Simulation summary

As measured, Li2Te (Fm-3m) has a formation enthalpy of -355.64 kJ/mol (298.15 K). At the r²SCAN level, dilithium telluride (Pnma, #62) shows an energy of formation of -1.15 eV per atom.
At the r²SCAN level, Mg2PtSi (P63/mmc, #194) shows an energy of formation of -0.66 eV per atom.